formula	case	functional	remark	result
methylated a-SiO₂ (SiOCH model) with 2.8 Si-CH₃ and 1.4 OH per nm²	reaction Ru(tmm)(CO)3 → Ru(tmm)(CO)2* + CO (Ru(tmm)(CO)3 = tricarbonyl(trimethylenemethane)ruthenium) at a full inhibitor layer of (dimethylamino)trimethylsilane (bound by SiMe3(NMe2) + H* → SiC3H9* + C2H7N; 0.7 per nm²), 1.45 nm² supercell	optB88-vdW//r2SCAN+rVV10	not checked against measurements; one patch of a glass that a learned potential made; the slab may have a lower form	ETS − E(separated reactants) 1.09 eV; Ea from the adsorbed state 1.82 eV; ΔETS = ETS(with inhibitor) − ETS(without inhibitor), best site on each surface 0.14 eV; reaction energy to the adsorbed products, relative to the separated reactants 0.87 eV; reaction energy including product desorption, relative to the separated reactants 1.18 eV
bare Mo(110)	reaction Ru(EtCp)2 → C14H17Ru* + H* (by C-H scission; Ru(EtCp)2 = bis(ethylcyclopentadienyl)ruthenium) at a full inhibitor layer of bis(dimethylamino)dimethylsilane (bound by SiMe2(NMe2)2 → SiC6H17N2* + ½ H2; 2.0 per nm²), less one molecule per cell,, 1.54 nm² cell	optB88-vdW//r2SCAN+rVV10	not checked against measurements; an unconfirmed saddle; the inhibitors move aside, over an unknown barrier	ETS − E(separated reactants) -2.13 eV; ΔETS = ETS(with inhibitor) − ETS(without inhibitor), best site on each surface 0.36 eV
OSG (SiCOH) with two methyl groups per three Si atoms (modeled as Si₂₇C₁₈O₄₅H₅₄)	reaction Si-CH3 + CH3OH → Si-OCH3 + CH4 of one molecule with one Si-CH3 bond, lowest of all such bonds tested	r2SCAN+rVV10	barely checked against measurements; the glass is a bond-switching model; probably about 0.2 eV too low, to judge by coupled cluster on molecules	reaction barrier measured from the free molecule and the empty glass 1.39 eV
amorphous Si₃N₄, surface groups: 4.3 NH₂/nm² + 4.3 NH/nm²	reaction [C2H4S2]H* + MoO2Cl2 → [C2H4S2]MoO2Cl* + HCl at a full inhibitor layer of 1,2-ethanedithiol (bound by ethanedithiol + NH2* → C2H5S2* + NH3; 3.4 per nm²), 1.16 nm² supercell	optB88-vdW//r2SCAN+rVV10	not checked against measurements; its edge-sharing tetrahedra may be unusually reactive; one patch of a glass that a learned potential made; the reference layer relaxed to a lower form; the slab has a lower form	ETS − E(separated reactants) 0.16 eV; Ea from the adsorbed state 0.86 eV; reaction energy to the adsorbed products, relative to the separated reactants -0.45 eV; reaction energy including product desorption, relative to the separated reactants -0.08 eV